DFT results

When a Nᵢ center in Nb (niobium) (Im3̄m, #229) is calculated with DFT-PBEsol (remark: not checked against measurements), the relative formation energy of N (most stable site = 0) is 0.00 eV.